Computed values

bare Cu(111), surface Cu atom (bonded to H and 9 Cu; level with the adsorbate-free surface's top heavy atom; one of 2 alike) beside the adsorbed product of the step N2H4 → NHNH2* + H* (N2H4 dissociates at a bond to H), coverage 1.14 per nm² by RPBE ΔSCF on r²SCAN+rVV10 geometries (remark: the product may have lower forms) → binding energy of the Cu 2p3/2 photoemission line (zero at the Fermi level, calibrated using one measured line) 932.76 eV, Cu 2p3/2 BE shift from the substrate signal -0.05 eV